{"compound": "rock-salt SrS (001) surface", "system": "8.9 Å thick film", "method": "LDA", "ionization energy [eV]": 4.7}
{"compound": "rhombohedral SnP2S6", "space_group": "R3, rhombohedral", "system": "2D slab, number of layers: 1", "method": "HSE06@PBE", "ionization energy [eV]": 6.9}
{"compound": "diamond-cubic Ge (001) surface", "space_group": "Fd-3m, cubic", "system": "7.2 Å thick hydrogen-passivated film", "method": "HSEsol", "ionization energy [eV]": 5.4}
{"compound": "rutile SnO2 (100) surface", "system": "4.8 Å thick film", "method": "PBE+D3", "ionization energy [eV]": 8.2, "observed": "SnO2 (P42/mnm): ionisation energy = 8.6 eV"}
{"compound": "rhombohedral ordered GaTe0.5Se0.5", "space_group": "R3m, rhombohedral", "system": "2D slab, 3 layers thick", "method": "rVV10", "remark": "doubtful", "ionization energy [eV]": 4.6}
{"compound": "rhombohedral In2O3 (10-11) surface", "system": "9.2 Å thick film", "method": "AM05", "ionization energy [eV]": 6.3, "observed": "In2O3 (Ia-3): ionisation energy = 8.15 eV"}
{"compound": "hexagonal ScGa3C3 (11-20) surface", "space_group": "P-6m2, hexagonal", "system": "8.6 Å thick film", "method": "r2SCAN+D3(BJ)", "ionization energy [eV]": 4.0}
{"compound": "InAlPSb", "space_group": "R3m", "system": "(11-20) surface, 8.4 Å film", "method": "LDA", "ionization energy [eV]": 5.2}
{"compound": "orthorhombic HfSiO4 (100) surface", "space_group": "Pmn21, orthorhombic", "system": "4.5 Å thick film", "method": "revPBE", "ionization energy [eV]": 6.2}
{"compound": "hexagonal CsMgCl3 (10-10) surface", "space_group": "P63/mmc, hexagonal", "system": "6.2 Å thick film", "method": "GGA-PBEsol", "ionization energy [eV]": 6.2}
{"compound": "rock-salt ScN", "space_group": "Fm-3m", "system": "(001) surface, 11.3 Å film", "method": "GGA-PBE", "ionization energy [eV]": 3.6}
{"compound": "BiSb3Se3Te3", "space_group": "Cm", "system": "sheet, 2 layers", "method": "LDA", "ionization energy [eV]": 5.1}
{"compound": "zinc-blende SnC (110) surface", "space_group": "F-43m, cubic", "system": "9.0 Å thick hydrogen-passivated film", "method": "GGA-PBE", "ionization energy [eV]": 4.5}
{"compound": "4H-CdI2", "system": "2D slab, 2 layers thick", "method": "LDA", "ionization energy [eV]": 6.3}
{"compound": "1T-PtSSe", "system": "2D slab, 2 layers thick", "method": "PBE+D3(BJ)", "remark": "doubtful", "ionization energy [eV]": 4.6}
{"compound": "monoclinic HfS3", "space_group": "P21/m, monoclinic", "system": "2D slab, 3 layers thick", "method": "GGA-PBEsol", "ionization energy [eV]": 5.9}
{"compound": "KNaTe", "space_group": "Pnma", "system": "(001) surface, 9.4 Å film", "method": "GGA-PBE", "ionization energy [eV]": 3.5}
{"compound": "monoclinic SbBr3", "space_group": "C2/m, monoclinic", "system": "2D slab, 2 layers thick", "method": "vdW-DF", "ionization energy [eV]": 7.1}
{"compound": "rhombohedral Ca2NF (11-20) surface", "space_group": "R-3m, rhombohedral", "system": "3.5 Å thick film", "method": "PBE+D3", "ionization energy [eV]": 2.6}
{"compound": "rhombohedral CdCl2", "space_group": "R-3m, rhombohedral", "system": "2D slab, 3 layers thick", "method": "GGA-PBE", "ionization energy [eV]": 8.0}
{"compound": "orthorhombic ordered Ga0.5Al0.5Sb (010) surface", "space_group": "Pmc21, orthorhombic", "system": "22.5 Å thick film", "method": "r²SCAN", "ionization energy [eV]": 4.8}
{"compound": "orthorhombic CaHgF4 (010) surface", "space_group": "Cmmm, orthorhombic", "system": "11.1 Å thick film", "method": "PBE+D3", "ionization energy [eV]": 7.1}
{"compound": "wurtzite BeO", "space_group": "P63mc", "system": "(11-20) surface, 5.4 Å film", "method": "PW91", "ionization energy [eV]": 7.4}
{"compound": "GaAlO3", "space_group": "R3c", "system": "(11-20) surface, 9.8 Å film", "method": "PBEsol+D3(BJ)", "ionization energy [eV]": 7.1}
{"compound": "rutile GeO2 (101) surface", "space_group": "P42/mnm, tetragonal", "system": "9.7 Å thick film", "method": "GGA-PBEsol", "ionization energy [eV]": 7.3}
{"compound": "1T-SnS2", "system": "2D slab, 2 layers thick", "method": "PBE+D3(BJ)", "ionization energy [eV]": 6.7, "observed": "SnS2 (P-3m1): ionisation energy = 6.54 eV"}
{"compound": "monoclinic ordered Sn0.75Ge0.25S2", "space_group": "P2/m, monoclinic", "system": "2D slab, number of layers: 1", "method": "PBE+D3(BJ)", "ionization energy [eV]": 6.6}
{"compound": "galena (PbS)", "space_group": "Fm-3m", "system": "(001) surface, 12.0 Å film", "method": "HSE06", "ionization energy [eV]": 4.9, "observed": "PbS (Fm-3m): ionisation energy = 5 eV (photoemission threshold)"}
{"compound": "rhombohedral MnSnCl6", "space_group": "R3, rhombohedral", "system": "2D slab, 2 layers thick", "method": "GGA-PBE", "remark": "doubtful: the reference from which the result counts may be unsound", "ionization energy [eV]": 6.1}
{"compound": "β-Y2Si2O7", "space_group": "C2/m", "system": "(110) surface, 16.1 Å film", "method": "GGA-PBEsol", "ionization energy [eV]": 6.4}
{"compound": "trigonal Mg3Zn2CdTe6 (10-10) surface", "space_group": "P31m, trigonal", "system": "20.1 Å thick film", "method": "PBE0@PBE", "ionization energy [eV]": 6.3}
{"compound": "trigonal ordered Cd0.5Hg0.5Se (11-20) surface", "space_group": "P3m1, trigonal", "system": "8.7 Å thick film", "method": "GGA-PBEsol", "ionization energy [eV]": 5.6}